When Ag_i in monoclinic hafnia (P21/c) (lowest-energy state along the hop path) is calculated with PBEsol (remark: a rival form or path lies close; not checked against measurements), the defect relaxation volume in charge state +2 at EF = E_VBM is 11.1 Å³ and the ΔV_rel (q = +2, EF = EC) is 14.1 Å³.
When Si(nPr)(OMe)3 adsorbed on hydroxylated anatase TiO2(001), with 4.7 terminal OH per nm² (adsorbed without dissociation, 0.78/nm²) is calculated with rev-vdW-DF2//r2SCAN+rVV10 (remark: not checked against measurements; the real surface's reconstruction is left out), the adsorption energy (negative if bound) is -1.25 eV.
When Al(CH3)3F(ads) → Al(CH3)2F(ads) + CH3(ads) on Mo(111) is calculated with r2SCAN+rVV10//rev-vdW-DF2 (remark: the same calculation in rev-vdW-DF2 missed its lab check; no saddle, as the path falls straight to the products), the barrier along the proposed path, relative to the adsorbed reactant is 0.11 eV.
We ran transition-state theory with Eckart tunneling on PW6B95-D3(BJ)//ωB97X-D3(BJ) on the reaction BCl3(g) + Si2H6(g) → BCl2SiH3(g) + SiH3Cl(g) (remark: not checked against measurements) and found that its log10 of the high-pressure-limit rate constant (cm³ molecule⁻¹ s⁻¹) at 100 °C is -34.7, its log10 of the high-pressure-limit rate constant (cm³ molecule⁻¹ s⁻¹) at 200 °C is -30.4, its log10 of the high-pressure-limit rate constant (cm³ molecule⁻¹ s⁻¹) at 300 °C is -27.6 and its log10 of the high-pressure-limit rate constant (cm³ molecule⁻¹ s⁻¹) at 400 °C is -25.6.